First-principles data

## Ga4AlAs3Sb2 (Cm)
DFT-PBE results
remark: doubtful: the gap is so narrow that the bands may be crossed or inverted
theoretical band gap Eg: 0.03 eV

## cubic potassium hexabromoplatinate(IV), (111) surface, 17.3 Å slab
DFT-r2SCAN results
E_vac − E_CBM: 5.06 eV

## TaWS3Se (P3m1), Te-on-Se substitution (TeSe) (next to 3 W), substituted fraction x = 1/6
DFT (LDA) results
remark: doubtful: it includes the strain energy of another functional's geometry
substitution energy: 0.89 eV

## ZrSn3Se8 (P-3m1), nanosheet, 2L
optB88-vdW results
ionization potential: 6.39 eV

## AlGa5As6 (Cm)
PET-OMat-S (machine-learned potential) results
remark: without LO-TO splitting
highest phonon wavenumber at q = 0 (without LO–TO splitting): 339 cm⁻¹

## TiMoS4 (P-6m2), neutral Ti vacancy defect (VTi), vs. pure elements, 24 atoms/cell
PBE+D3(BJ) results
remark: doubtful: the cell, or its vacuum, may be too small for this result
defect formation energy: 4.98 eV

## Ga4AlAs5(010) surface (Cm), 4.1 Å slab
DFT-PBE results
ionization potential: 5.33 eV

## GeSiO4 (C2221), N substituting for O (site 2 of 2), 12.5% N
PW91 results
total magnetization of the cell: 1 μ_B
largest local spin magnetic moment μ_spin: 0.296 μ_B